Computed values

HSE06 (partly with r²SCAN force constants) + T-matrix and Boltzmann transport predicts that Mg_C in 3C-SiC (defect charge +4, off-center Mg resembling an interstitial next to a vacancy, scattering by free carriers excluded, 1e20 defects per cm³) (remark: the same calculation in r2SCAN missed its lab check on dopants that give free carriers; may not be converged in the phonon mesh; from a small supercell, whose images affect the defect strongly) has a lattice thermal conductivity at 300 K (with only the defect's mass change) of 481 W/(m K).